DFT results

compound  space group  case  functional  N(E) within ~0.2 eV of E_F [states/eV per atom]
Zr4BTe4 (010) surface  C2/m  7.5 Å thick layer  N12  0.396